DFT results

ωB97M-V//r2SCAN+rVV10 run on fluorinated bixbyite In2O3(111), F areal density 3.4 × 10¹⁴ cm⁻², reaction In* + 3 F* + 3 HBr(g) → In vacancy + InBr3(g) + 3 HF(g) at a top In atom (originally bonded to 3 O and 3 F), 1.78 nm² supercell (remark: r2SCAN+rVV10 missed its lab check on which materials etch) finished: overall reaction energy per atom removed = 4.12 eV
r2SCAN+rVV10 run on fivefold-coordinated site on ScF3(100), reaction Sc* + 3 F* + C2H6(g) → Sc vacancy + ScF2(C2H5)(g) + HF(g) at a top Sc atom (originally bonded to 5 F), 1.62 nm² supercell (remark: this method missed its lab check on which materials etch; the vacancy's form may be peculiar to r2SCAN+rVV10) finished: overall reaction energy per atom removed = 7.98 eV
HSE06-D3(BJ)//r2SCAN+rVV10 run on GaF3(01-12) plus one GaF3 unit, reaction Ga* + 3 F* + 3 Sn(acac)2(g) → Ga(acac)3(g) + 3 SnF(acac)(g) at the added Ga atom (originally bonded to 6 F), 2.01 nm² supercell (remark: r2SCAN+rVV10 missed its lab check on which materials etch) finished: overall reaction energy per atom removed = 0.64 eV
HSE06-D3(BJ)//r2SCAN+rVV10 run on fluorinated monoclinic HfO2(-111), with 18.3 F per nm², reaction Hf* + 4 F* + 4 NH3(g) → Hf vacancy + Hf(NH2)4(g) + 4 HF(g) at a top Hf atom (originally bonded to already come out onto the surface, 6.3 Å from its site, and has 6 F), in a rebuilt form of the surface, 1.31 nm² cell (remark: r2SCAN+rVV10 missed its lab check on which materials etch; the surface has many rebuilt forms, and lower ones may exist; the surface is metastable, as it has a lower form) finished: overall reaction energy per atom removed = 7.37 eV